formula	method	remark	E_act vs. separately adsorbed reactants [eV]
CH3C(O)CHC(CH2)O + O → CH2C(O)CHC(CH2)O + OH reaction with all species adsorbed on Ru(10-11)	optB88-vdW//rev-vdW-DF2	the same calculation in rev-vdW-DF2 missed its lab check	1.15
Mo(110) surface reaction step MoF6(s) + SiH3(s) → MoF5(s) + SiH3F(s), with (s) denoting an adsorbed surface species	r2SCAN+rVV10//rev-vdW-DF2	the same calculation in rev-vdW-DF2 missed its lab check; an adsorbed state has a lower form, perhaps behind a barrier; only an estimate, as no saddle converged	1.21